DFT (r2SCAN) predicts that ordered Zr0.5Ti0.5Ir in P4/mmm has a net magnetic moment μ of 0.0 μ_B/atom. DFT (r2SCAN) predicts that BaSr6Ca2 in C2/m has a net magnetic moment μ of 0.1 μ_B/atom. r2SCAN+U predicts that KTl2PuF6 in P-1 has a net magnetic moment μ of 0.5 μ_B/atom. DFT (r2SCAN) gives MgTi5Co4 in P4/mmm a net magnetic moment μ of 0.0 μ_B/atom. r2SCAN+rVV10 gives Cu2Mo(NH3)4(CN)8 in Fdd2 a net magnetic moment μ of 0.1 μ_B/atom. DFT (r2SCAN) gives Sc11Cu4In9 in Cmmm a net magnetic moment μ of 0.0 μ_B/atom. DFT (r2SCAN) predicts that Mn3Si in Pmmn has a net magnetic moment μ of 0.5 μ_B/atom. DFT (r2SCAN) predicts that Fe5Ge in P-3m1 has a net magnetic moment μ of 2.1 μ_B/atom. DFT (r2SCAN) predicts that Y2Sc2Ge2O in I4/mmm has a net magnetic moment μ of 0.2 μ_B/atom. DFT (r2SCAN) predicts that GdAu in Cmcm has a net magnetic moment μ of 0.0 μ_B/atom. DFT (r2SCAN) gives CoNi6Pd in P4/mmm a net magnetic moment μ of 0.8 μ_B/atom. r2SCAN+rVV10 predicts that MnSe in P4/nmm has a net magnetic moment μ of 0.0 μ_B/atom.